Calculated properties

An O atom (bonded to 1 In and 3 Zn; 3.20 Å from the defect) at an O vacancy (charge 0; the missing O was bonded to 1 In and 3 Zn; nearest metals Zn at 1.8 Å, Zn at 1.9 Å, In at 2.2 Å, Zn at 2.8 Å and Zn at 3.4 Å) in amorphous InZnO_x (In/Zn = 1/3) was studied in r2SCAN meta-GGA (remark: such values missed their lab check; a learned potential made the glass), where its quadrupole coupling C_Q of ¹⁷O equals 3.24 MHz and its field-gradient asymmetry η equals 0.39. Within r2SCAN with half a core hole, an O atom (neighbours In at 2.03 Å (which has 5 O), In at 2.04 Å (6 O), In at 2.10 Å (6 O)) in amorphous InGaO_x (In/Ga = 1/1) (pristine, quenched model 7, 1 eV broadening, energies calibrated against the measured ZnO peak) (remark: not checked against measurements; a learned potential made the glass) is found to have a peak cross-section of the O K-edge absorption (1st of 2 peaks) of 0.99 Mb and a peak cross-section of the O K-edge absorption (2nd of 2 peaks) of 1.04 Mb. The open step along [1-100] on the (0001) surface of Ti (P63/mmc) (unreconstructed, one layer high) was studied in RPBE on rescaled PBEsol geometries (remark: the same calculation in r2SCAN+rVV10 missed its lab check), where its ratio of step energies (this one's per length to that of the close-packed steps (A and B in turn)) equals 1.23 and its step formation energy per length (extrapolated to an isolated step from terraces 2.9 to 8.0 Å wide) equals 79.8 meV/Å. The (La_{Al}–Y_{Al}) defect complex in alpha-Al₂O₃ (charge 0, atom: O with 4 Al at 1.89 to 2.14 Å and 1 La at 2.84 Å, 2.8 Å from the defect) was studied in r2SCAN ΔSCF (remark: such values missed their lab check), where its core-level O 1s binding-energy shift (relative to the perfect crystal) equals 0.08 eV, its initial-state part of the O 1s shift (relative to the perfect crystal) equals 0.39 eV and its final-state (screening) part of the O 1s shift (relative to the perfect crystal) equals -0.31 eV. The etch step *TiBr + HBr(g) → *TiBr-Br + H (on 1 O) (HBr splitting its H-Br bond; once the site has reacted with 1 HBr) on clean TiO₂-terminated (001) surface of tetragonal SrTiO₃ (surface area of 1.21 nm² per cell) was studied in r2SCAN+rVV10 (remark: not checked against measurements), where its adsorption energy before reaction (negative if bound) equals -0.55 eV. C on Si's site next to Si on C's site in 4H-SiC (P63mc) (4H polytype, charge +1, spin 1/2, on the hexagonal site of C and the quasi-cubic site of Si, about Cs symmetry, nucleus: Si with 3 C at 1.85 to 1.87 Å and 1 Si at 2.26 Å, 2.26 Å from the atom with the most spin, mean of 2 alike) was studied in HSE06 hybrid DFT (remark: the isotropic part lacks core polarization), where its principal ²⁹Si hyperfine value (smallest in size) equals 9.35 MHz, its principal ²⁹Si hyperfine value (middle in size) equals 10.9 MHz and its principal ²⁹Si hyperfine value (largest in size) equals -41.3 MHz. Within HISS + one-dimensional multiphonon theory with HSE06 coupling, Ti_{Al} in rhombohedral LaAlO₃ (R3̄c) (total spin moment of 0 μB in the +1 charge state and 1 μB in the 0 charge state) (remark: from an extrapolated curve; other routes probably dominate; depends on where the coupling is taken; such values missed their lab check badly, and real capture can be far faster) is found to have a direct multiphonon capture cross-section at 300 K (electron capture at charge +1) of 1.5e-17 cm². Within HSE06-D3(BJ)//r2SCAN+rVV10, the reaction Ga(NH3)* + 3 F* → GaF3(NH3)(g) at the added Ga atom (originally bonded to 6 F) on GaF3(01-12) with one added GaF3 unit (2.01 nm² cell) (remark: not checked against measurements) is found to have a desorption energy of the etch product of 2.69 eV. diamond (Fd-3m) with 0.781% of the C atoms replaced by Te (1.4×10²¹ cm⁻³) (periodic dopant array, charge state q = 0, cell fixed to the undoped r2SCAN lattice, local symmetry 3m, no SOC) was studied in LAK on r2SCAN geometries (remark: not checked against measurements; another form is close in energy, and other methods may prefer it; the conduction band edge is ill-defined), where its shift on doping of the lowest level into which the conduction band edge splits equals -0.786 eV, its spectral weight of the lowest level into which the conduction band edge splits equals 21 %, its shift on doping of the second-lowest level into which the conduction band edge splits equals -0.079 eV, its spectral weight of the second-lowest level into which the conduction band edge splits equals 51 %, its shift on doping of the third-lowest level into which the conduction band edge splits equals 0.119 eV and its spectral weight of the third-lowest level into which the conduction band edge splits equals 22 %. Within r2SCAN meta-GGA, fcc Rh symmetric tilt Σ5 (210)/[001] GB with In solute (solute at the Rh site with the most free volume, 1 atom per 0.81 nm²) (remark: this method missed its lab check) is found to have a segregation energy from a substitutional site in bulk Rh (negative if bound) of -0.76 eV. Within r2SCAN+rVV10, the reaction B-O + H2S → B-SH + H-O of one molecule with one B-O bond in B/P co-doped amorphous silica (3 B and 2 P per 14 Si, Si₂₈B₆P₄O₇₅ supercell) (one reaction site chosen for a low transition state: 1.37 Å bond, attacked B 3-fold coordinated by O, leaving O linked to 1 B and 1 Si at 118° from the bond) (remark: the glass is a bond-switching model) is found to have a zero-point correction to the energy of the molecule beside the bond before it reacts (relative to the free gas and the empty glass) of 0.06 eV. Cl on O's site in amorphous InGaZnO4 (at an O site originally bonded to Zn at 1.96 Å, In at 2.03 Å, In at 2.08 Å) was studied in HSE06 (relaxed in HSE06) (remark: a learned potential made the glass; not checked against measurements; one site in one model), where its Fermi level, counted upwards from the conduction band minimum, at which the ion takes two electrons and parts into a neutral O vacancy and a distant ion (charge +1) equals 0.15 eV. W interstitial in a-HfO₂ (charge 0 e, most stable site in each amorphous cell, cell-averaged) was studied in r2SCAN meta-GGA (remark: this method missed its lab check; a learned potential made the glass), where its distance from W to its nearest atom equals 2.04 Å. An O atom (bonded to 3 Ga and 1 Zn at 1.94 to 2.09 Å) in a-In–Ga–Zn–O with cation ratio In:Ga:Zn = 1:3:2 (undefected host, quenched structure no. 6) was studied in r2SCAN with semicore states (remark: such values missed their lab check; a learned potential made the glass; the sign means little, as η is near 1), where its quadrupole coupling C_Q of ¹⁷O equals -2.53 MHz. Within RPBE on r2SCAN geometries, Zr-site W in amorphous Zr₄₁Si₁₁N₄₈ (averaged over sites) (remark: not checked against measurements; a learned potential made the glass; sites were chosen for an easy hop of the host's atom) is found to have a binding energy to a neighbouring Zr vacancy (positive if they attract) of 0.17 eV and an activation energy of the vacancy hop relative to Zr's own (barrier difference less binding) of -0.24 eV. cobalt-doped ZnO, hexagonal BN-like polymorph with planarity enforced, 4.17% cation-site doping (fully relaxed, single Zn₄₆Co₂O₄₈ SQS) was studied in HSE06 on r2SCAN+rVV10 geometries (remark: not checked against measurements; a structure has almost no gap, so the k-mesh may be too coarse), where its energy relative to the wurtzite phase equals 132.2 meV per formula unit. Within r2SCAN+rVV10, the clean Pd(111) surface after uptake of 7.6 Cl atoms/nm² (surface area of 0.79 nm² per cell) (remark: its electronic state is in doubt; r2SCAN+rVV10's magnetism here may be an artefact; this method missed its lab check on level shifts) is found to have a work function of 6.32 eV and a change in work function from the unmodified surface of 1.07 eV. The O atom (of those within 4 Å) whose 1s level changes most at an O vacancy holding one H (charge +1) in amorphous In-Ga-Zn oxide (In:Ga:Zn = 3:1:2) was studied in r2SCAN ΔSCF (remark: not checked against measurements; a learned potential made the glass; some sites aren't minima in HSE06; some sites include a lasting rearrangement of the glass), where its scatter (1σ) of the core-level O 1s binding-energy shift (over 21 sites) equals 0.41 eV. The reaction Ge-H* + TiCl4 → Ge-Cl* + TiHCl3 (ligand's swap with surface hydrogen) on H-terminated Ge(100)-(2×1) with one H per dimer atom (A = 1.28 nm² per surface cell) was studied in transition-state theory on RPBE//r2SCAN+rVV10 (remark: not checked against measurements), where its log10 of the rate of crossing the barrier in s⁻¹ (from the gas at 1 Torr, per free site, 100 °C) equals -19.3, its log10 of the rate of crossing the barrier in s⁻¹ (from the gas at 1 Torr, per free site, 200 °C) equals -15.0, its log10 of the rate of crossing the barrier in s⁻¹ (from the gas at 1 Torr, per free site, 300 °C) equals -12.1 and its log10 of the rate of crossing the barrier in s⁻¹ (from the gas at 1 Torr, per free site, 400 °C) equals -10.1. Pt on Sc's site in cubic Sc2O3 (Ia-3) (on the 24d site with 6 O neighbours at a mean 2.12 Å) was studied in DD-RSH-CAM (remark: spin-orbit coupling matters here, and is left out; less sure for a partly filled d or f shell; the host's gap may be too wide), where its transition level above valence band (+2/+1) equals 1.41 eV, its transition level below conduction band (+2/+1) equals 5.87 eV, its transition level above valence band (+1/0) equals 3.30 eV, its transition level below conduction band (+1/0) equals 3.97 eV, its transition level above valence band (0/-1) equals 3.65 eV and its transition level below conduction band (0/-1) equals 3.63 eV. Within TASK, an O vacancy near the interface of HfO2 on Ga-terminated GaAs(001) (3.5 Å into the amorphous HfO2 from interface 2, the lower cation-terminated (001) face of GaAs against HfO2, at a site bonded to 2 Hf) (remark: one site in one model; shallow levels aren't counted; includes a wider rearrangement of the stack; the defect moves or rebonds away from this site; a lower structure may be missing) is found to have a stable charge across the gap of GaAs of 2 e. Within ωB97X-D3(BJ), the reactant complex of the gas-phase abstraction Hf(CH3O)4 + O → Hf(CH3O)3(HCHO) + OH (triplet) is found to have a C-H distance (bond that the reaction breaks) of 1.10 Å, a C-H Mayer bond order (bond that the reaction breaks) of 0.97, a O-H distance (bond that the reaction forms) of 3.03 Å and a O-H Mayer bond order (bond that the reaction forms) of 0.00. H₃O⁺-assisted hydrolysis of GeH₂(OH)–SiH₃ (a cluster mimicking SiGe) at the Ge–Si bond in water (adduct-free direct pathway, 1 M etchant, 3 added explicit waters) was studied in LC-ωPBE-D3(BJ)/SMD//B3LYP-D4 (remark: this method missed its lab check; probably too high, as the hydronium must stay beside the bond), where its Gibbs energy of the reactant complex relative to the separated reactants (25 °C) equals 20.0 kJ/mol, its Gibbs energy of the transition state relative to the separated reactants (Ge-O forms, Ge-Si breaks and 4 H transfers, 25 °C) equals 209.5 kJ/mol and its Gibbs energy of the product complex relative to the separated reactants (25 °C) equals 8.4 kJ/mol. Co hopping between interstitial positions in TiSi (Pnma) (lattice constants b < c < a) was studied in r2SCAN meta-GGA, where its Bader charge of Co (at the transition state) equals -1.20 e, its magnetic moment of Co (at the transition state) equals 0 μB, its relaxation volume (at the transition state) equals 15.2 Å³, its shortest Co-Ti distance (at the transition state) equals 2.01 Å and its shortest Co-Si distance (at the transition state) equals 2.14 Å. Within RPBE-D3//r2SCAN+rVV10, ClF3 adsorbed on hydroxylated β-Ga2O3(010), with 5.8 terminal OH and 5.8 bridging OH per nm² (coverage 0.73 per nm², reacted: split into F2Cl (on O) and F (on Ga), 1 Cl-F bond opened) (remark: not checked against measurements; other products may be lower) is found to have a reactive adsorption energy from the gas (negative if exothermic) of -1.92 eV. A Ga atom (bonded to 5 O; 3.95 Å from the defect) at an O vacancy holding one H (charge +1; as H on metal; the missing O was bonded to 1 Ga and 3 Zn; nearest metals Zn at 1.9 Å, Zn at 1.9 Å, Ga at 2.0 Å, Zn at 2.4 Å and Zn at 3.7 Å) in amorphous GaZnO_x (Ga/Zn = 1/1) was studied in LAK on r2SCAN geometries (remark: such values missed their lab check; a learned potential made the glass), where its quadrupole coupling C_Q of ⁷¹Ga equals 20.8 MHz. the homogeneous gas-phase protolytic reaction between SiCl(CH₃)₃ and CH₃CH₂OH producing Si(CH₃)₃(OCH₂CH₃) and HCl was studied in PW6B95-D3(BJ)//ωB97X-D3(BJ) (remark: the same calculation in ωB97M-V missed its lab check on activation energies), where its activation enthalpy at 298 K (from separated reactants, singlet path) equals 88.1 kJ/mol. Within ωB97X-D3(BJ), the transition state of the gas-phase protolysis Ru(C2H5)Cp(CO)2 + CH3OH → Ru(CH3O)Cp(CO)2 + C2H6 (step 2 of 2 on the singlet surface) is found to have a H-C distance (bond that the reaction forms) of 1.10 Å and a H-C Mayer bond order (bond that the reaction forms) of 0.97. Within HISS, interstitial O near the Si(001)/Si₄O₅N₂ interface (0.6 Å into the Si from interface 1, bonded to 2 Si at charge 0) (remark: one site in one model; shallow levels aren't counted) is found to have a stable charge across the gap of Si of 0.00 e. Within DD-PBE0 on HSE06 geometries, the (Ge_{Al}–Hf_{Al}) defect complex in AlN (charge +1, spin 1/2, about C1 symmetry, nucleus: Al with 4 N at 1.88 to 1.89 Å, 3.16 Å from the atom with the most spin) (remark: this charge is never the stable one; the isotropic part lacks core polarization) is found to have an isotropic ²⁷Al hyperfine coupling a of 28.8 MHz and an axial ²⁷Al hyperfine coupling b (A∥ = a + 2b) of 1.96 MHz. the gas-phase dissociative ionization e⁻ + MnCp(CO)2(OH2) → Mn(CO)2(OH2) + Cp⁺ + 2 e⁻ was studied in PBE0-D3(BJ)//ωB97X-D3(BJ) (remark: not checked against measurements; the double hybrid and the other functionals disagree), where its thermochemical threshold energy at 0 K equals 11.78 eV. Within r2SCAN meta-GGA, a Ga atom (bonded to 5 O; 3.64 Å from the defect) at an O vacancy (charge +2; the missing O was bonded to 1 In and 2 Ga; nearest metals Ga at 2.4 Å, In at 2.5 Å, Ga at 2.5 Å, In at 3.1 Å and Ga at 3.6 Å) in amorphous In-Ga oxide (In:Ga = 1:2) (remark: not checked against measurements; a learned potential made the glass; includes a lasting rearrangement of the glass; without the cell's charged background, about 0.2 eV higher per unit of positive charge; with the core hole its sign may differ) is found to have an initial-state Ga 1s binding-energy shift (relative to its element's mean in the defect-free film) of 0.16 eV and an initial-state Ga 1s binding-energy shift (relative to the same atom without the defect) of -0.07 eV.